Within PBEsol, Br incorporated on the Te sublattice in Zr$_7$Te (#225) (1 in 4) is found to have a mean density of states in a window of roughly ±0.4 eV centred on E$_F$ of 1.187 states/eV per atom. Within HSE06, Cd$_2$ZnTe$_3$ (#36) is found to have a cell volume per atom of 33.1 A^3/atom. AuAsTe (#29) was studied in HSE06+D3, where its cell volume per atom equals 25.7 A^3/atom. A neutral B-on-As antisite in B$_8$N$_3$P$_4$As (#25) (64-atom cell, from the pure elements) was studied in PET-OMat-S (machine-learned potential), where its E$_f$ equals -0.04 eV.